Computed values

formula	space group	theory	static εr	experimental value
Sr2YWO6	C2/m	r²SCAN+U and HSE06	26.2	-
LiAsSe2	Cc	r2SCAN	15.3	-
Zn₂SiO₄ (zinc silicate)	I4̄2m	r2SCAN	6.5	Zn2SiO4 (willemite, R-3): static permittivity 6.6 (ceramic, at microwave frequency)
SnBaTe₂	P2₁/c	r²SCAN and r²SCAN+rVV10	17.7	-
Mg2C3	Pnnm	r2SCAN	10.2	-
ZnCa₃O₄	Pmn2₁	r2SCAN	9.8	-
MoOF₄ (molybdenum oxytetrafluoride)	P2₁/c	r²SCAN and r²SCAN+rVV10	4.6	-
MnNiAg₂O₄	P2/m	r²SCAN+U and PBEsol+U	14.3	-
Lu₂CaO₄	Pnma	r2SCAN	29.6	-
VTaBa₂O₆	I4/mmm	r²SCAN+U and HSE06	28.8	-
VF₃·2H₂O	P2₁/c	r²SCAN+U+rVV10 and HSE06	5.2	-
RbGdTe4	P4/nbm	r²SCAN+rVV10 and PBEsol	14.3	-
CrGaSbO₆	P4₂nm	r²SCAN+U and HSE06	20.5	-
MoSrF₅	C2/c	r²SCAN+U and HSE06	5.1	-
V₂Mg₄O₉	P3̄c1	r2SCAN	16.4	-
Na₆P₄O₁₀·4H₂O	P1̄	r2SCAN	6.2	-
PdCuRbF₅	Pnma	r²SCAN and HSE06	5.7	-
ε-bismuth oxide	-	r2SCAN	31.1	Bi2O3 (P21/c): static permittivity 18.2 (298 K, at 2 MHz)
HfPdSr₂O₆	P2₁/c	r2SCAN	21.0	-
V₂O₃ (vanadium sesquioxide)	P1̄	r²SCAN+U and HSE06	12.9	-
NiBa₂F₆	I4/mmm	r²SCAN+U and HSE06	12.1	-
BaAl2Cl8	P2/c	r²SCAN and r²SCAN+rVV10	5.0	-
inverse perovskite Sr₃GeO	Pnma	r²SCAN and r²SCAN+rVV10	26.1	-
GaVO3	P63/mmc	r²SCAN+U and HSE06	38.5	-